Compound  Space group  System  Method  Remark  Result
CoCrMn2Ta2  C2/m, No. 12  -  PBEsol  -  average volume per atom 12.7 Å³ per atom
ordered Mg0.5Zn0.5Te  Pmc2_1, No. 26  +1.2% biaxial strain in the (100) plane  r2SCAN  -  maximum first-shell bond length around magnesium 2.823 angstrom; strain perpendicular to the (100) plane -0.954 %
Sr3Bi2Se6  R-3m  -1.5% uniaxial strain along [1-100]  r²SCAN+D3(BJ)  -  lowest Γ-point phonon frequency excluding acoustic modes (imaginary reported as negative) 22.81 cm⁻¹
spinel Al2CdO4  -  -  evGW0@r²SCAN  -  computed band gap 5.18 eV
BeS2Zn  P-4m2, No. 115  -1.5% uniaxial strain along [001]  LAK  -  computed minimum direct energy gap 4.013 eV
CeCoGe3  I4mm, No. 107  -0.5% uniaxial strain along [100]  r2SCAN  -  density of states N(E) averaged over approximately EF ± 0.2 eV 0.975 states/eV per atom; energy difference ΔE with respect to the unstrained lattice 0.236 meV/atom; uniaxial normal stress (compression negative) -0.803 GPa
CoRuSi3V  R3m, No. 160  +1% biaxial strain in the (0001) plane  SevenNet-0 (machine-learned potential)  without LO-TO splitting  maximum zone-center phonon frequency (no LO-TO splitting) 312 cm⁻¹
Li3IrO4  Cmmm  -  HSE06  not the ground state  computed band gap 1.74 eV